{"formula": "Pt4Cu2Al9", "sg": "P3m1", "case": "neutral Pt vacancy (site 1 of 4), 45-atom cell, from the pure elements", "xc": "r2SCAN", "E_f [eV]": 3.43}
{"formula": "Sn3S4Se2", "case": "neutral Se vacancy in a sheet, 27-atom cell, from the pure elements", "xc": "PET-MAD-S 1.6+D3(BJ) (machine-learned potential)", "E_f [eV]": 1.81}